We ran HSE06 on r2SCAN geometries on a Ga atom (bonded to 4 O; 2.89 Å from the defect) at an O vacancy holding one H (charge +1; as H on metal; the missing O was bonded to 2 In, 1 Ga and 1 Zn; nearest metals In at 2.0 Å, Zn at 2.2 Å, In at 2.8 Å, Ga at 3.3 Å and Ga at 3.5 Å) in non-crystalline InGaZnO₄ formed by cooling at 270 kelvin per picosecond (remark: such values missed their lab check; a learned potential made the glass; includes a lasting rearrangement of the glass) and found that its quadrupole coupling C_Q of ⁷¹Ga is 10.4 MHz.